DFT results

RPBE ΔSCF on r²SCAN+rVV10 geometries predicts that a surface Ru atom (bonded to H, 6 Al and 4 Ru; level with the adsorbate-free surface's top heavy atom; one of 2 alike) beside intact adsorbed ZrCp(NMe2)3 on clean RuAl(110) surface (θ = 1.00 nm⁻²) (remark: its lab check passed, but had no case like this) has an EB(Ru 3d5/2) − EB(substrate Ru 3d5/2) of -0.15 eV.